Calculated properties

crystal & space group & method & E − E(Pm$\bar{3}$ ordering) [meV per atom] \\
\hline
RbRaF$_{6}$ (rubidium radium fluoride) & P$\bar{3}$ & PBEsol & -85.40 \\